DFT results

| Formula | Space group | Method | Result |
|---|---|---|---|
| Al2O6C4 | C2/m, no. 12 | r²SCAN+rVV10 | density 2.51 g/cm³; energy above competing phases 380 meV/atom; cohesive energy 6.16 eV/atom |
| CaSeO2 | P-1, no. 2 | optB86b-vdW | density 3.88 g/cm³ |
| zirconium silicon telluride | P4/nmm, no. 129 | phonons alone in r²SCAN, at 300 K | mean free path of electrons at 300 K 15.0 nm |
| ordered Li2BeGe0.5Si0.5 | P-6m2, no. 187 | isotropic Eliashberg theory in PBEsol | superconducting temperature by isotropic Eliashberg theory 0.0 K |
| RuCd2H6 | R-3 | r²SCAN+rVV10 | calculated least direct gap 3.31 eV |
| TaZrC2 | R-3m, no. 166 | linear response in PBEsol | electron-phonon coupling λ 0.51 |
| Rb4ZnO3 | P-1 | r²SCAN+rVV10 with independent particles and HSE06's gap, at long wavelengths | long-wave birefringence by independent particles 0.061; long-wave refractive index by independent particles 1.75 |
| ThLiSb | P4/nmm, no. 129 | PBEsol | resistivity at 300 K of a square wire 8 nm wide 74.6 μΩ cm |
| InLiCs2Cl6 | Fm-3m, no. 225 | HSE06 | calculated band gap 4.33 eV |
| ordered BaAlGe0.5Si0.5 | P-6m2, no. 187 | r²SCAN+rVV10 | density 4.28 g/cm³; energy above competing phases -3 meV/atom; cohesive energy 4.01 eV/atom; states at Fermi level 0.45 per eV per atom |
| MgLiSb | Pnma, no. 62 | r²SCAN+rVV10 | formation energy -0.62 eV/atom |
| InHSe2 | Cmc21, no. 36 | r²SCAN with independent particles and vdW-DF-cx's gap, at long wavelengths | long-wave birefringence by independent particles 0.064; long-wave refractive index by independent particles 2.78 |